Simulation summary

Within DFT-r2SCAN, the (110) surface of BaSF (C2/m) (ending in Ba over F) is found to have an average surface stress (f_xx + f_yy)/2 (positive in tension) of 0.2 N/m. The (001) surface of CdIn2SiAs4 (I-42m) (ending in half a plane of In over 2 As) was studied in r2SCAN+rVV10, where its average surface stress (f_xx + f_yy)/2 (positive in tension) equals 0.5 N/m. Within DFT-r2SCAN, the Cu2MgSiSe2S2 (001) surface (C2) (top layer half a layer of Mg, then Se) is found to have an average surface stress (f_xx + f_yy)/2 (positive in tension) of 1.1 N/m. the Mg3MnNi2 (111) surface (Fd-3m) (top layer half a layer of Mn, then 3 Mg) was studied in DFT-r2SCAN, where its average surface stress (f_xx + f_yy)/2 (positive in tension) equals 0.8 N/m. The (101) surface of La4GeSe3 (I4/mmm) (ending in half a plane of LaSe over LaSe and LaGe) was studied in r2SCAN+rVV10, where its average surface stress (f_xx + f_yy)/2 (positive in tension) equals 0.7 N/m. the AgCu2PS4 (101) surface (I-42m) (top layer half a layer of Ag, then S) was studied in DFT-r2SCAN, where its average surface stress (f_xx + f_yy)/2 (positive in tension) equals -0.6 N/m. Within r2SCAN+rVV10, the (100) surface of C4H4BrCsN2O3 (P21/c) (ending in H over H and O) is found to have an average surface stress (f_xx + f_yy)/2 (positive in tension) of 0.3 N/m. the CoNi5 (103) surface (P4/mmm) (top layer CoNi5, then CoNi5) was studied in DFT-r2SCAN, where its average surface stress (f_xx + f_yy)/2 (positive in tension) equals 2.1 N/m. the CsEuS2 (10-11) surface (R-3m) (top layer half a layer of Cs, then S) was studied in r2SCAN+rVV10, where its average surface stress (f_xx + f_yy)/2 (positive in tension) equals 0.4 N/m. The (110) surface of Mg2ZnSeS2 (Cmc21) (ending in MgZnSeS over Mg2S2) was studied in DFT-r2SCAN, where its average surface stress (f_xx + f_yy)/2 (positive in tension) equals 0.2 N/m. the Sc6Se5S (10-1) surface (C2/m) (top layer Sc, then Sc4Se5S) was studied in DFT-r2SCAN, where its average surface stress (f_xx + f_yy)/2 (positive in tension) equals 2.6 N/m. The (100) surface of Nb3Se5Cl7 (P21/m) (ending in 2 Cl over Se, Nb and Se2Cl) was studied in r2SCAN+rVV10, where its average surface stress (f_xx + f_yy)/2 (positive in tension) equals 0.2 N/m. Within DFT-r2SCAN, the hcp cobalt (10-10) surface (P63/mmc) (top layer Co, then Co) is found to have an average surface stress (f_xx + f_yy)/2 (positive in tension) of 1.9 N/m. The (100) surface of Sr2GeN2 (P42/mbc) (ending in Ge over N) was studied in DFT-r2SCAN, where its average surface stress (f_xx + f_yy)/2 (positive in tension) equals 0.9 N/m. the Nb5MoSn2 (001) surface (P-4m2) (top layer half a layer of Mo, then Nb2Sn) was studied in DFT-r2SCAN, where its average surface stress (f_xx + f_yy)/2 (positive in tension) equals 1.6 N/m. the ordered HgSe0.25S0.75 (010) surface (Pmn21) (top layer Hg2S2, then Hg2SeS) was studied in r2SCAN+rVV10, where its average surface stress (f_xx + f_yy)/2 (positive in tension) equals 0.0 N/m. Within DFT-r2SCAN, the La2Pd3AuSn4 (112) surface (P-4m2) (top layer PdSn, then La2PdAuSn2) is found to have an average surface stress (f_xx + f_yy)/2 (positive in tension) of 1.1 N/m. Within DFT-r2SCAN, the (100) surface of CuPdOSe (P4/nmm) (ending in CuPdOSe over CuPdOSe) is found to have an average surface stress (f_xx + f_yy)/2 (positive in tension) of 0.6 N/m. the LaNiPN (001) surface (P4/nmm) (top layer N, then La) was studied in DFT-r2SCAN, where its average surface stress (f_xx + f_yy)/2 (positive in tension) equals 2.7 N/m. the PrSiP3 (010) surface (Pna21) (top layer P, then Si2P) was studied in DFT-r2SCAN (remark: 4f levels left out), where its average surface stress (f_xx + f_yy)/2 (positive in tension) equals 1.0 N/m. the YAgSn (10-10) surface (P63mc) (top layer AgSn, then 2 Y) was studied in DFT-r2SCAN, where its average surface stress (f_xx + f_yy)/2 (positive in tension) equals 1.2 N/m. The (110) surface of LaBi (Fm-3m) (ending in half a plane of LaBi over LaBi) was studied in r2SCAN+rVV10, where its average surface stress (f_xx + f_yy)/2 (positive in tension) equals 0.5 N/m. Within DFT-r2SCAN, the (111) surface plane of PdSb2 (palladium diantimonide) (Pa-3) (top layer 3 Sb, then Sb) is found to have an average surface stress (f_xx + f_yy)/2 (positive in tension) of 0.7 N/m. Within DFT-r2SCAN, the (100) surface of U2Ir2Sn (P4/mbm) (ending in half a plane of Sn over Ir) is found to have an average surface stress (f_xx + f_yy)/2 (positive in tension) of 1.1 N/m. Within DFT-r2SCAN, the (010) surface of RbC2N7O6 (P-1) (ending in O over O and N) is found to have an average surface stress (f_xx + f_yy)/2 (positive in tension) of 0.1 N/m. Within DFT-r2SCAN, the (10-11) surface of alpha-B (R-3m) (ending in B over B and 2 B) is found to have an average surface stress (f_xx + f_yy)/2 (positive in tension) of -0.8 N/m. the SrPdPt (011) surface (Imma) (top layer half a layer of Pd, then Sr) was studied in DFT-r2SCAN, where its average surface stress (f_xx + f_yy)/2 (positive in tension) equals 2.6 N/m. The (011) surface of LaNi2Al5 (Immm) (ending in half a plane of La over Al) was studied in DFT-r2SCAN, where its average surface stress (f_xx + f_yy)/2 (positive in tension) equals 1.4 N/m. the Na3AlP2 (121) surface (Ibam) (top layer Na, then Na and NaAl) was studied in DFT-r2SCAN, where its average surface stress (f_xx + f_yy)/2 (positive in tension) equals 0.5 N/m. The (101) surface of MgBeSe2 (I-42d) (ending in half a plane of Se over Mg) was studied in DFT-r2SCAN, where its average surface stress (f_xx + f_yy)/2 (positive in tension) equals 0.4 N/m. Within DFT-r2SCAN, the Ba3Al2Si2 (013) surface (Immm) (top layer Ba, then Al) is found to have an average surface stress (f_xx + f_yy)/2 (positive in tension) of 0.6 N/m. The (100) surface of CaLaPdAu (Amm2) (ending in half a plane of CaPd over LaAu) was studied in DFT-r2SCAN, where its average surface stress (f_xx + f_yy)/2 (positive in tension) equals 0.6 N/m.